Formula; Symmetry; Case; expt.; Method; Remark; Calculated smallest valence-to-conduction band gap at the same k-point [eV]
monoclinic Ca4CdSe6Sr; C2/m, No. 12; -3.6% biaxial strain in the (010) plane; -; DFT-LDA; -; 1.707
hexagonal As4IKO6; P6/mmm, No. 191; -; -; HSE06 hybrid DFT; -; 4.134
orthorhombic Cd2PbS2Se2; Fmm2, No. 42; -; -; HISS+SOC; -; 1.576
Mg2CdO3; P-3m1; at 2 GPa; -; HSE12; -; 4.397
delafossite copper aluminum oxide; R-3m, No. 166; -1% uniaxial strain along [0001]; -; HSE06 hybrid DFT; -; 4.015
Ga2PAs; P21/m; -; GaP0.5As0.5 (alloy, F-43m): smallest direct gap 2.04 eV (polycrystal, 1e+17 carriers per cm³, 300 K, electroreflectance); sX-LDA; -; 0.749
trigonal O9Sr3Ti2Zr; P-3m1, No. 164; +2.4% biaxial strain in the (0001) plane; -; HSE03; -; 3.463
CaGa2P2O7; R32; -; -; RS-DDH; -; 6.361
monoclinic Br4CsIn2Tl; P2/m, No. 10; on the lattice of CsTlIn2I4; -; HSE06 hybrid DFT; -; 3.387
tetragonal H4Rb2Zn; I4/mmm, No. 139; -; -; HSE06 hybrid DFT; -; 3.223
rock salt barium oxide; -; at 1 GPa; BaO (NaCl type, Fm-3m) at ambient pressure: smallest direct gap 3.98 eV (single crystal, 2 K, direct gap at X point); LC-ωPBE; -; 8.474
tetragonal Ca4Cs2KRbSb4; I4mm, No. 107; -; -; vdW-DF-cx; -; 1.618
monoclinic As2S3 (arsenic trisulfide); C2/m, No. 12; on the lattice of As2Se3; unstrained As2S3 (phase not stated): smallest direct gap 2.8 eV (single crystal, absorption); HSE12; -; 1.599
rhombohedral O6ScY3; R-3, No. 148; -; -; mTASK; -; 6.657
Na2LiRhH6; P-3m1; +1.6% biaxial strain in the (0001) plane, other dimensions held; -; RS-DDH; -; 5.788
tetragonal GaSb (gallium antimonide); P42/mnm, No. 136; -; GaSb (F-43m): band gap 0.73 eV (298 K); DFT (PBEsol); doubtful: the gap is so narrow that the bands may be crossed or inverted; 0.040